Computed values

BCeRh₃ in #221, (100) facet, terminated by CeRh over Rh₂B; r2SCAN meta-GGA; WF 3.44 eV
AlAu₂Ba in #62, (100) facet, terminated by Au over Au and Ba; r2SCAN meta-GGA; WF 3.31 eV
t-BFe₃ in #82, (100) facet, terminated by Fe over B; r2SCAN meta-GGA; WF 4.26 eV
LaPd₄Sb in #65, (110) facet, terminated by a half-occupied layer of PdSb over Pd; r2SCAN meta-GGA; WF 4.70 eV
C₅HfTi₅ in #12, (20-1) facet, terminated by Ti over HfC₃; r2SCAN meta-GGA; WF 3.77 eV
B₄Ca₂Rh₅ in #69, (001) facet, terminated by a half-occupied layer of Rh over Ca; r2SCAN meta-GGA; WF 3.48 eV
CFeSc₂Zn in #123, (100) facet, terminated by ScZn over ScFeC; r2SCAN meta-GGA; WF 3.45 eV
Pd₂Si₂Y in #139, (001) facet, terminated by a half-occupied layer of Si over Y; r2SCAN meta-GGA; WF 4.25 eV
MgRh₂Sc₃ in #123, (101) facet, terminated by a half-occupied layer of ScMg over Sc; r2SCAN meta-GGA; WF 3.39 eV
AgLaSb₂ in #129, (102) facet, terminated by LaAgSb over Sb; r²SCAN+rVV10; WF 3.87 eV
Ge₂Pd₂Sm in #139, (101) facet, terminated by Sm over Pd; r2SCAN meta-GGA; WF 2.56 eV
CoNi₃Si₈ in #221, (100) facet, terminated by 2 Ni over 4 Si; r2SCAN meta-GGA; WF 4.24 eV
GeLa₂Ni₂Si in #187, (0001) facet, terminated by NiGe over La; r2SCAN meta-GGA; WF 4.95 eV
ScIr3B4 in P63/m, (0001) surface, ending in half a plane of B over ScIr3B3; r2SCAN meta-GGA; WF 4.84 eV
Mg4Pt3Au in P4/mmm, (101) surface, ending in half a plane of Pt over Mg and Au; r2SCAN meta-GGA; WF 3.82 eV
CoGaZr in #189, (10-10) facet, terminated by Ga over Co; r2SCAN meta-GGA; WF 4.56 eV
Sn₂SrZn₂ in #11, (100) facet, terminated by Zn over SrZnSn; r2SCAN meta-GGA; WF 3.70 eV
CaCo₂GeSi in #107, (001) facet, terminated by Ca over Si; r2SCAN meta-GGA; WF 2.70 eV
RuSi₂TiY in #119, (001) facet, terminated by a half-occupied layer of Si over TiRu; r2SCAN meta-GGA; WF 4.60 eV
Ru2FeSi in Fm-3m, (100) surface, ending in 2 Ru over FeSi; r2SCAN meta-GGA; WF 4.25 eV
AlNbZn in #74, (110) facet, terminated by a half-occupied layer of Nb over ZnAl; r2SCAN meta-GGA; WF 4.15 eV
La8SnBi5 in I-4, (101) surface, ending in Bi over LaBi; r²SCAN+rVV10; WF 3.61 eV
Hf₂S in #194, (10-10) facet, terminated by a half-occupied layer of S over Hf; r2SCAN meta-GGA; WF 4.17 eV
Al₅Co₆Fe in #65, (001) facet, terminated by 3 Al over 3 Co; r2SCAN meta-GGA; WF 3.70 eV